## orthorhombic dimolybdenum carbide (001) surface (Pbcn), 10.4 Å thick film
optB88-vdW results
density of states within about 0.2 eV of the Fermi level: 0.761 states/eV per atom

## orthorhombic CrCS (Pmn2_1)
GGA-PBEsol results
remark: doubtful: the cell's symmetry or starting geometry may have kept it from a lower structure
density of states within about 0.2 eV of the Fermi level: 0.643 states/eV per atom

## tetragonal PtNi3Al4 (110) surface (P4/mmm), 4.1 Å thick film
r2SCAN+rVV10 results
density of states within about 0.2 eV of the Fermi level: 0.640 states/eV per atom

## theta-CuGa2 (001) surface, 17.3 Å thick film
GGA-PBE results
density of states within about 0.2 eV of the Fermi level: 0.373 states/eV per atom

## monoclinic tungsten diarsenide (100) surface (C2/m), 7.9 Å thick film
GGA-PBEsol results
density of states within about 0.2 eV of the Fermi level: 0.638 states/eV per atom

## TiSi, (010) film, about 13 Å thick, with Ta for the outermost Ti
optB88-vdW results
density of states within about 0.2 eV of the Fermi level: 0.700 states/eV per atom

## trigonal HfSeTe (P-3m1), freestanding sheet, 4 layers thick
DFT-LDA results
density of states within about 0.2 eV of the Fermi level: 0.233 states/eV per atom

## rhombohedral B2CTe (R3m)
GGA-PBEsol results
density of states within about 0.2 eV of the Fermi level: 0.206 states/eV per atom
mean Fermi velocity: 8.488 10⁵ m/s